- reaction NbBr₃(g) → NbBr₂(g) + Br(g): B2GP-PLYP-D3(BJ)//ωB97X-D3(BJ) (remark: not checked against measurements) bond dissociation energy at 0 K 3.73 eV